First-principles data

Compound, Symmetry, System, Theory, Remark, Result, experiment
Cl6NiTi, "R3, no. 146", -, PBE+D3(BJ), -, largest atomic spin magnetic moment 1.416 μ_B, -
α-diplatinum silicide, -, "(100) surface plane, film thickness 5.9 Å", DFT-PBE, -, E_vac − E_F 4.99 eV, Pt2Si (I4/mmm): work function 5.6 eV
Ru2Al3, I4/mmm, "In substituting for Al (next to 9 Al and 5 Ru), 1 in 27", DFT-PBEsol, -, substitution energy E_sub 1.82 eV, -
TaWSe4, P-6m2, "Nb substituting for Ta, 1 in 4", RPBE, doubtful: it includes the strain energy of another functional's geometry, substitution energy E_sub -0.17 eV, -
MgIn3, Pm-3m, "(111) surface, 5.4 Å film", DFT-PBE, -, computed bandgap 0.00 eV, -
3R-niobium diselenide, -, "sheet, 1-layer-thick film", PET-MAD-S 1.6 (machine-learned potential), doubtful: it includes the strain energy of another functional's geometry, heat of formation -0.96 eV/atom, -
BiGeSbTe4, "R3m, no. 160", "selenium substituting for tellurium (SeTe) (next to 3 Bi), 1-in-16 replacement", rev-vdW-DF2, -, substitution energy E_sub -0.21 eV, -
IrNiSi2, "Pmn21, no. 31", "(100) surface plane, film thickness 3.5 Å", DFT-PBE, -, mean distance to the closest neighbouring atom 2.245 Å; extent of the slab's atomic coordinates along the surface normal 1.816 Å; separation of the closest pair of atoms 2.223 Å, -
zinc-blende Si0.5Ge0.5, "F-43m, no. 216", "(110) surface plane, H-terminated 15.8 Å slab", PET-OMat-S (machine-learned potential), -, surface energy γ relative to the bulk crystal and gas-phase H2 0.160 J/m2, -
zinc silicon nitride (ZnSiN2), "R3m, no. 160", "boron substituting for silicon (BSi), 14.3% B doping", DFT-PBE, -, computed widest DOS gap near the Fermi level E_F 1.037 eV; computed highest occupied to lowest unoccupied eigenvalue gap 0.000 eV, -
lanthanum oxyselenide (La2O2Se), "P-3m1, no. 164", "(11-20) surface plane, film thickness 8.1 Å", DFT-PBEsol, -, ionization potential 4.16 eV, -
CGe2Si3, "P3m1, no. 156", "(11-20) surface plane, film thickness 5.5 Å", DFT-PBE, doubtful: it includes the strain energy of another functional's geometry, specific surface energy 0.65 J/m2, -
Si2TaTi, "P-6m2, no. 187", -, DFT-r2SCAN, -, unit-cell edge length a 2.925 Å; c lattice constant 8.277 Å, -
iron diarsenide (FeAs2), "Pnnm, no. 58", "(010) surface plane, film thickness 8.8 Å", rSCAN, doubtful, E_vac − E_F 5.18 eV, -
scheelite-type barium tungstate, -, -, DFT-PBE, -, computed bandgap 4.72 eV, -
Rh2TiZn, "P4/mmm, no. 123", -, DFT-PBE, -, "near-Fermi-level density of states (DOS, window half-width ≈ 0.4 eV) 0.198 states/eV per atom", -
nickel ditelluride (NiTe2), -, "(10-10) film, ~10 Å thick", DFT-PBEsol, -, E_vac − E_F 4.75 eV, -
Hf3Sb2Ta3, "Pmm2, no. 25", -, SevenNet-l3i5 (machine-learned potential), -, volume per atom 20.2 Å^3/atom, -
ordered Ga0.5Al0.5Sb, "P3m1, no. 156", "(11-20) surface plane, film thickness 11.0 Å", PBE0@PBE, -, computed bandgap 2.02 eV, -
InNa, "Fd-3m, no. 227", "(001) surface plane, film thickness 3.7 Å", PET-OMAD-S (machine-learned potential), -, specific surface energy 0.42 J/m2, -
TiZrSn2S8, C2/m, -, PET-OMat-S (machine-learned potential), -, shear modulus (VRH average) 24.08 GPa; polycrystalline Young's modulus (Hill) 59.57 GPa; maximum zone-centre vibrational frequency of the computational cell 326.3 cm⁻¹; alloy formation enthalpy from the R-3m parent compounds TiSn3S8 and TiZr3S8 30.55 meV per atom, -
KLaO6Ti2, "P4/mmm, no. 123", "neutral vacant potassium site (VK), supercell size: 40 atoms, reference: pure elements", DFT (LDA), -, formation enthalpy 4.63 eV, -
Co2CuNi, "I4/mmm, no. 139", "(100) surface plane, film thickness 6.9 Å", SevenNet-l3i5 (machine-learned potential), -, specific surface energy 2.19 J/m2, -
Hf2S2SeTe, "Pm, no. 6", "sheet, 1-layer-thick film", PBE+D3(BJ), -, energy of cleavage 0.40 J/m2, -
ordered In0.5Ga0.5Te, "P-6m2, no. 187", "iron substituting for gallium (FeGa), 1-in-8 replacement", DFT (LDA), doubtful: it includes the strain energy of another functional's geometry, substitution energy E_sub 1.86 eV, -
CdPb3O4, P4mm, -, PBE0@PBE, -, computed bandgap 3.08 eV, -
C2GaV, "P63mc, no. 186", "(11-20) surface plane, film thickness 4.9 Å", DFT-PBEsol, -, mean distance to the closest neighbouring atom 1.883 Å; extent of the slab's atomic coordinates along the surface normal 3.465 Å; separation of the closest pair of atoms 1.807 Å, -
Cd8Te6SeS, F-43m, -, DFT-PBE, -, hole effective mass m_h* harmonically averaged over directions 0.128 m₀; alloy formation enthalpy from the P-43m parent compounds Cd4Te3Se and Cd4Te3S 0.669 meV per atom, -
WP2, Cmc21, "(010) surface, 5.6 Å film", DFT-PBE, -, E_vac − E_F 5.05 eV, -
N3Ta2Zr, "P-62m, no. 189", "(10-10) surface plane, film thickness 18.3 Å", DFT-PBE, -, E_vac − E_F 4.75 eV, -
Ga3P2Sb, "Imm2, no. 44", "(010) surface plane, film thickness 18.2 Å", DFT-PBEsol, -, E_vac − E_CBM 4.13 eV, -
TiGe2, -, "(001) film, about 11 Å thick, with Nb for the outermost Ti", DFT (LDA), -, E_vac − E_F 4.30 eV, -